First-principles data

Crystal & Space group & System & Method & Result \\
\hline
Os₂O₅ & C2/m, #12 & - & DFT (LDA) & enthalpy of formation -1.27 eV per atom \\
PtPdIn & C2/m & +3.6% shear strain between [010] and [001] & DFT-PBEsol & electronic density of states near the Fermi level (within about 0.2 eV) 0.334 states/eV per atom; E_strained − E_unstrained 4.412 meV/atom; τ_shear 2.441 GPa \\
Co₄Ni₂Al₃In₃ & I4/mmm, #139 & - & BLYP & net magnetization 0.14 μB/atom \\
Hg5Zn2S7 & I-4m2 & - & DFT-r2SCAN & minimum optical phonon frequency ω_min at the Γ point (imaginary modes negative) 13.00 cm-1; average lattice thermal conductivity at room temperature 0.835 W/(m K); κ_L (⊥ c, 300 K) 0.995 W/(m K); average κ_L at room temperature (isotopically pure) 0.844 W/(m K) \\
LiIn₂AsTe₂ & I4̄m2, #119 & - & LDA+SOC & directionally averaged hole effective mass (harmonic mean) 0.120 m0; isotropic shear modulus μ (Hill approximation) 14.43 GPa; VRH Young's modulus 38.29 GPa; stiffness matrix element C11 70.58 GPa; stiffness matrix element C12 17.64 GPa \\
Zr₂Nb₂CN₃ & P4mm, #99 & - & r2SCAN+rVV10 & electronic density of states near the Fermi level (within about 0.2 eV) 0.333 states/eV per atom \\
BaSrH₃Br & C2/m, #12 & - & DFT-PBEsol & enthalpy of formation -1.06 eV per atom \\
Cu₁₀SnGe & C2/m, #12 & pressure: 3 GPa & BLYP & electronic density of states near the Fermi level (within about 0.4 eV) 0.277 states/eV per atom \\